Simulation summary

Calculations on a sheet of NbWTe4 in Cm (2 layers) with PBE+D3(BJ) yield an energy of cleavage of 0.68 J/m2.

With PET-OMat-S+D3(BJ) (machine-learned potential), we obtain for an ultrathin sheet of GeCrTe₃ in R3̄ (1 layer) an energy of cleavage of 0.43 J/m2.

Calculations on an ultrathin sheet of 3R-MoSSe in R3m (3 layers) with MACE-MPA-0+D3(BJ) (machine-learned potential) yield an energy of cleavage of 0.58 J/m2.

Calculations on an ultrathin sheet of TiSSe in P3m1 (3 layers) with LDA yield an energy of cleavage of 0.31 J/m2.